First-principles data

r2SCAN+rVV10 predicts that an Al atom (bonded to 6 O) of gaseous tris(acetylacetonato)aluminium (Al(acac)3) (isolated molecule) has a r(Al-O) of 1.88 Å.